Computed values

monoclinic Nb₁₀O₂₃ in C2/m by DFT-r2SCAN → theoretical density 4.69 g/cm^3, energy above the convex hull of competing phases 17 meV atom⁻¹, E_coh per atom 6.77 eV/atom, DOS at EF 0.19 per eV per atom
tetragonal Cs₃O(PF₆) in P4/mbm by r2SCAN+rVV10 → theoretical density 4.41 g/cm^3, energy above the convex hull of competing phases 380 meV atom⁻¹, E_coh per atom 3.84 eV/atom
orthorhombic Na₃Ca₂TaO₆ in Fddd by DFT-r2SCAN → theoretical density 4.65 g/cm^3, energy above the convex hull of competing phases -17 meV atom⁻¹, E_coh per atom 5.47 eV/atom
tetragonal CeCo₂Si₂ in I4/mmm by DFT-r2SCAN → theoretical density 6.84 g/cm^3, energy above the convex hull of competing phases -75 meV atom⁻¹, E_coh per atom 5.25 eV/atom, DOS at EF 0.87 per eV per atom
monoclinic LiTi₅O₈ in C2/m by DFT-r2SCAN → theoretical density 4.24 g/cm^3, energy above the convex hull of competing phases 95 meV atom⁻¹, E_coh per atom 6.40 eV/atom, DOS at EF 0.30 per eV per atom
rhombohedral HfNi₃Cu₂ in R3m by DFT-r2SCAN → theoretical density 10.76 g/cm^3, energy above the convex hull of competing phases 42 meV atom⁻¹, E_coh per atom 4.98 eV/atom, DOS at EF 0.43 per eV per atom
orthorhombic Y₆Al₃O in Cmc2₁ by DFT-r2SCAN → theoretical density 4.09 g/cm^3, energy above the convex hull of competing phases 87 meV atom⁻¹, E_coh per atom 4.69 eV/atom, DOS at EF 0.68 per eV per atom
tetragonal CsSrCaLaMg₈Al₈N₁₆ in I4̄ by DFT-r2SCAN → theoretical density 3.81 g/cm^3, energy above the convex hull of competing phases 12 meV atom⁻¹, E_coh per atom 4.79 eV/atom
rhombohedral AlTiN₂ in R3̄m by DFT-r2SCAN → theoretical density 4.79 g/cm^3, energy above the convex hull of competing phases 216 meV atom⁻¹, E_coh per atom 6.03 eV/atom, DOS at EF 0.32 per eV per atom
monoclinic NbO(AsO₄) in Cc by DFT-r2SCAN → theoretical density 4.28 g/cm^3, energy above the convex hull of competing phases -45 meV atom⁻¹, E_coh per atom 5.47 eV/atom
tetragonal Cu₂Mg₇O₉ in I4/mmm by r2SCAN+U → theoretical density 4.34 g/cm^3, energy above the convex hull of competing phases 39 meV atom⁻¹
tetragonal CsSc₄Ir₂Sn₂ in P4/mmm by DFT-r2SCAN → theoretical density 6.27 g/cm^3, energy above the convex hull of competing phases 214 meV atom⁻¹, E_coh per atom 4.80 eV/atom, DOS at EF 0.45 per eV per atom
orthorhombic Th₄TiN₅ in Pmmn by DFT-r2SCAN → theoretical density 10.83 g/cm^3, energy above the convex hull of competing phases 42 meV atom⁻¹, E_coh per atom 6.97 eV/atom, DOS at EF 0.37 per eV per atom
monoclinic Sc₄Ta₂C₅ in C2/m by DFT-r2SCAN → theoretical density 6.85 g/cm^3, energy above the convex hull of competing phases -25 meV atom⁻¹, E_coh per atom 7.16 eV/atom, DOS at EF 0.30 per eV per atom
hexagonal LaMg₂Pt₃ in P6/mmm by DFT-r2SCAN → theoretical density 11.19 g/cm^3, E_coh per atom 4.97 eV/atom, DOS at EF 0.408 per eV per atom
monoclinic Zr₈Hg₅C₆ in P2/m by DFT-r2SCAN → theoretical density 9.04 g/cm^3, energy above the convex hull of competing phases 27 meV atom⁻¹, E_coh per atom 5.63 eV/atom, DOS at EF 0.38 per eV per atom
trigonal Mn₂Co₃Pt₇ in P3̄m1 by DFT-r2SCAN → theoretical density 15.98 g/cm^3, energy above the convex hull of competing phases 125 meV atom⁻¹, E_coh per atom 5.29 eV/atom, DOS at EF 0.80 per eV per atom
monoclinic CoW₃N₆ in Cm by DFT-r2SCAN → theoretical density 10.87 g/cm^3, energy above the convex hull of competing phases 293 meV atom⁻¹, E_coh per atom 5.87 eV/atom, DOS at EF 0.53 per eV per atom
orthorhombic Hf₃GaN in Cmcm by DFT-r2SCAN → theoretical density 12.63 g/cm^3, energy above the convex hull of competing phases -48 meV atom⁻¹, E_coh per atom 6.53 eV/atom, DOS at EF 0.47 per eV per atom
monoclinic La₄Pd₂ThTe₈ in C2 by r2SCAN+rVV10 → theoretical density 7.23 g/cm^3, energy above the convex hull of competing phases 26 meV atom⁻¹, E_coh per atom 5.04 eV/atom
triclinic Si₃₉BC₃₉Sb in P1 by DFT-r2SCAN → theoretical density 3.35 g/cm^3, E_coh per atom 6.34 eV/atom
tetragonal Ba₂FeTiO₆ in I4/mmm by DFT-r2SCAN → theoretical density 6.19 g/cm^3, energy above the convex hull of competing phases 60 meV atom⁻¹, E_coh per atom 5.82 eV/atom
orthorhombic vanadium pentoxide in Fdd2 by r2SCAN+U → theoretical density 2.37 g/cm^3, energy above the convex hull of competing phases 54 meV atom⁻¹; vs expt.: V2O5 (rhombic, Pmmn): density = 3.357 g/cm³ (291 K)
rhombohedral Zr₃Pt₄ in R3̄ by DFT-r2SCAN → theoretical density 13.76 g/cm^3, energy above the convex hull of competing phases 33 meV atom⁻¹, E_coh per atom 6.83 eV/atom, DOS at EF 0.49 per eV per atom
RbScTe2 in I4/mcm by r2SCAN+rVV10 → theoretical density 4.36 g/cm^3, energy above the convex hull of competing phases 138 meV atom⁻¹, E_coh per atom 3.85 eV/atom
monoclinic Al₂Si₂O₇ in C2/c by DFT-r2SCAN → theoretical density 3.19 g/cm^3, energy above the convex hull of competing phases 8 meV atom⁻¹, E_coh per atom 6.46 eV/atom; vs expt.: Al2Si2O7 (metakaolinite): density = 2.6 g/cm³ (298 K)
orthorhombic Sr₃MgHfN₄ in Pnna by r2SCAN+rVV10 → theoretical density 5.45 g/cm^3, energy above the convex hull of competing phases 62 meV atom⁻¹, E_coh per atom 4.90 eV/atom
PdAuBi3 in Pm by r2SCAN+rVV10 → theoretical density 12.15 g/cm^3, energy above the convex hull of competing phases 44 meV atom⁻¹, E_coh per atom 3.28 eV/atom, DOS at EF 0.42 per eV per atom
HgBe2Te3 in Imm2 by r2SCAN+rVV10 → theoretical density 6.45 g/cm^3, energy above the convex hull of competing phases 24 meV atom⁻¹, E_coh per atom 3.01 eV/atom
monoclinic AgPd₇S₈ in P2/m by DFT-r2SCAN → theoretical density 6.53 g/cm^3, energy above the convex hull of competing phases 23 meV atom⁻¹, E_coh per atom 3.85 eV/atom, DOS at EF 0.25 per eV per atom
trigonal Ti₂Cd₂B₃ in P3̄m1 by r2SCAN+rVV10 → theoretical density 6.72 g/cm^3, energy above the convex hull of competing phases 11 meV atom⁻¹, E_coh per atom 5.22 eV/atom, DOS at EF 0.18 per eV per atom
monoclinic Zn₂₉GeTe₂₄S₆ in C2 by HSEsol → theoretical density 5.51 g/cm^3, energy above the convex hull of competing phases 43 meV atom⁻¹